First-principles data

Within LDA, MoSSe (P3m1) (+1% biaxial strain in the (0001) plane) is found to have a calculated smallest direct gap of 0.644 eV.
Within HSE06@PBE, rhombohedral Al8C4OS3 (R3m, #160) (+1% biaxial strain in the (0001) plane) is found to have a calculated smallest direct gap of 1.279 eV.